First-principles data

According to DFT-HSE06, V_Ba^{×} in Ba4C2CuNaO10 [I-42m, #121] (36-atom simulation cell, with respect to the elemental phases) has a defect formation enthalpy ΔHf of 7.76 eV.
At the optB86b-vdW level, a neutral W vacancy in TaNbW2S8 [P-6m2] (48-atom cell, from the pure elements) (remark: doubtful: it includes the strain energy of another functional's geometry) shows a defect formation enthalpy ΔHf of 6.16 eV.
At the DFT-PBEsol level, Cu_i^{×} in AgCaF3 [R3c, #161] (30-atom simulation cell, with respect to the elemental phases) shows a defect formation enthalpy ΔHf of 2.35 eV.
At the DFT-r2SCAN level, a neutral Co vacancy (site 6 of 7) in Co13Ni3 [Amm2] (32-atom cell, Ni-rich) shows a defect formation enthalpy ΔHf of 1.84 eV.
At the PET-MAD-S 1.6 (machine-learned potential) level, V_W^{×} (next to 8 Ta) in Ta4W3 [I4/mmm, #139] (35-atom cell, W-rich growth conditions) shows a defect formation enthalpy ΔHf of 2.48 eV.
At the PET-OMat-S (machine-learned potential) level, Ru_Co^{×} in CoMgRuSi [F-43m, #216] (32-atom simulation cell, with respect to the elemental phases) shows a defect formation enthalpy ΔHf of 0.09 eV.
According to r²SCAN+SOC, V_Ti^{×} in AuTi2 [I4/mmm, #139] (27-atom cell, Ti-rich growth conditions) (remark: doubtful: it includes the strain energy of another functional's geometry) has a defect formation enthalpy ΔHf of 2.96 eV.
According to MACE-MPA-0 (machine-learned potential), Gd_i^{×} in Cl3Gd2 [C2/m, #12] (30-atom cell, Cl-rich growth conditions) has a defect formation enthalpy ΔHf of 6.10 eV.
At the DFT-HSE06 level, Pt_Zr^{×} in Ga2PdPtZr2 [P-6m2, #187] (36-atom simulation cell, with respect to the elemental phases) (remark: doubtful: it includes the strain energy of another functional's geometry) shows a defect formation enthalpy ΔHf of 0.68 eV.
According to SOGGA, Bi_La^{×} in BiLaRb2S4 [P2/m, #10] (32-atom simulation cell, with respect to the elemental phases) (remark: doubtful: it includes the strain energy of another functional's geometry) has a defect formation enthalpy ΔHf of 4.33 eV.
According to optPBE-vdW, Sb_Al^{×} in AlGa2InSb4 [I-4, #82] (32-atom simulation cell, with respect to the elemental phases) (remark: doubtful: it includes the strain energy of another functional's geometry) has a defect formation enthalpy ΔHf of 2.01 eV.
According to DFT-r2SCAN, Cu_i^{×} in Cd3K2P4Sn [P1, #1] (30-atom simulation cell, with respect to the elemental phases) has a defect formation enthalpy ΔHf of 1.00 eV.
At the DFT-PBEsol level, a neutral In-on-Sb antisite (site 3 of 3) in InGa5P3Sb3 [P1] (24-atom cell, from the pure elements) (remark: doubtful) shows a defect formation enthalpy ΔHf of 0.84 eV.
At the r²SCAN+D3(BJ)-ATM level, a neutral In-on-As antisite (site 2 of 2) in In6N3PAs2 [Cm] (36-atom cell, from the pure elements) shows a defect formation enthalpy ΔHf of 2.07 eV.
At the DFT-PBEsol level, a neutral Al vacancy in Heusler HfNi2Al [Fm-3m] (32-atom cell, from the pure elements) shows a defect formation enthalpy ΔHf of 3.33 eV.
According to DFT-PBEsol, V_Sb^{×} in Pd3Sb2 [Ibam, #72] (30-atom cell, Pd-rich growth conditions) has a defect formation enthalpy ΔHf of 1.41 eV.